| Formula | Space group | Functional | Least direct gap by evGW0 [eV] |
|---|---|---|---|
| Al6Y4O15 | C2/c | evGW0 from r²SCAN | 7.15 |
| MgBa2AsP | Cmc2_1 | evGW0 from r²SCAN | 2.08 |